{"formula": "CaCu2SiS4", "sg": "I-42m", "xc": "r²SCAN+rVV10", "bulk modulus B0 [GPa]": 66}
{"formula": "La12Bi3PdSe8", "sg": "No. 12", "xc": "r²SCAN+rVV10", "bulk modulus B0 [GPa]": 67}
{"formula": "PbMg2Zn7SnTeO16", "sg": "C2221", "xc": "r2SCAN meta-GGA", "bulk modulus B0 [GPa]": 151}
{"formula": "Mg6B14O26(SO4)", "sg": "No. 146", "xc": "r2SCAN meta-GGA", "bulk modulus B0 [GPa]": 128}
{"formula": "Ir3Si", "sg": "No. 140", "xc": "DFT (PBEsol)", "bulk modulus B0 [GPa]": 329}
{"formula": "Sc2Pd6Be", "sg": "Fm-3m", "xc": "r2SCAN meta-GGA", "bulk modulus B0 [GPa]": 157}
{"formula": "CuMg2AlTe4", "sg": "No. 82", "xc": "r2SCAN meta-GGA", "bulk modulus B0 [GPa]": 45}
{"formula": "BaLa2Si28N40", "sg": "No. 1", "xc": "r2SCAN meta-GGA", "bulk modulus B0 [GPa]": 169}
{"formula": "Ba2LaO3", "sg": "No. 71", "xc": "r²SCAN+rVV10", "bulk modulus B0 [GPa]": 93}
{"formula": "Zn2Ge3O8", "sg": "No. 31", "xc": "r2SCAN meta-GGA", "bulk modulus B0 [GPa]": 197}
{"formula": "Ni3Ge5Si", "sg": "No. 156", "xc": "r2SCAN meta-GGA", "bulk modulus B0 [GPa]": 128}
{"formula": "TiNb2Co2NiSi3", "sg": "No. 156", "xc": "r2SCAN meta-GGA", "bulk modulus B0 [GPa]": 194}
{"formula": "Nb4W9Se26", "sg": "P-62c", "xc": "r²SCAN+rVV10", "bulk modulus B0 [GPa]": 48}
{"formula": "KY3S5", "sg": "No. 63", "xc": "r²SCAN+rVV10", "bulk modulus B0 [GPa]": 57}
{"formula": "half-Heusler MnIrSb", "xc": "r2SCAN meta-GGA", "bulk modulus B0 [GPa]": 138}
{"formula": "ScWMn2", "sg": "Fm-3m", "xc": "DFT (PBEsol)", "bulk modulus B0 [GPa]": 212}
{"formula": "Ti4VN5", "sg": "No. 87", "xc": "r2SCAN meta-GGA", "bulk modulus B0 [GPa]": 287}
{"formula": "Rh3Si", "sg": "No. 140", "xc": "r2SCAN meta-GGA", "bulk modulus B0 [GPa]": 252}
{"formula": "Ni5Ge3", "sg": "No. 15", "xc": "r2SCAN meta-GGA", "bulk modulus B0 [GPa]": 177}
{"formula": "Ti3Hg2B4", "sg": "No. 164", "xc": "r2SCAN meta-GGA", "bulk modulus B0 [GPa]": 156}
{"formula": "Ba3AgN", "sg": "No. 221", "xc": "DFT (PBEsol)", "bulk modulus B0 [GPa]": 32}
{"formula": "ordered CaSe0.5S0.5", "sg": "No. 160", "xc": "r²SCAN+rVV10", "bulk modulus B0 [GPa]": 58}
{"formula": "Zr3CS4", "sg": "No. 166", "xc": "r2SCAN meta-GGA", "bulk modulus B0 [GPa]": 38}
{"formula": "Fe2Te", "sg": "No. 193", "xc": "r2SCAN meta-GGA", "bulk modulus B0 [GPa]": 52}